Simulation summary

| formula | space group | system | theory | result |
|---|---|---|---|---|
| MgSbF5 | P21/c | +1.6% biaxial strain in the (010) plane, other dimensions held | DFT-LDA | ΔE vs. the undeformed cell 2.167 meV per atom; mean in-plane stress σ∥ (positive = tensile) 1.650 GPa |
| ordered HgS0.5Se0.5 | P3m1 | +0.5% uniaxial strain parallel to [0001] | GGA-PBE | ΔE vs. the undeformed cell 0.125 meV per atom; uniaxial stress (tension positive) 0.282 GPa |
| Zn5Ga | P-6m2 | -4.5% uniaxial strain parallel to [1-100] | PET-MAD-S 1.6 (machine-learned potential) | ΔE vs. the undeformed cell 6.805 meV per atom; uniaxial stress (tension positive) -3.790 GPa |
| In2Ga5As2Sb5 | Cm | +0.5% (100) biaxial strain | PET-OMat-S (machine-learned potential) | ΔE vs. the undeformed cell 0.406 meV per atom; mean in-plane stress σ∥ (positive = tensile) 0.439 GPa |